DFT results

formula; case; theory; As-Ga distance at the transition state (a bond that the reaction forms) [Å]; H-P distance at the transition state (a bond that the reaction forms) [Å]; As-H distance at the transition state (a bond that the reaction breaks) [Å]; lower bound on the transition state's imaginary frequency [cm-1]
GaP(001)-2×4 mixed-dimer surface, clean; "reaction AsH2C(CH3)3(g) → AsHC(CH3)3* + H* (dissociative adsorption; AsHC(CH3)3 goes to the Ga atom and H to the P atom) at the two atoms of one dimer (bare Ga and bare P), cell area 2.36 nm²"; r²SCAN+rVV10; 2.48; 1.84; 1.74; 838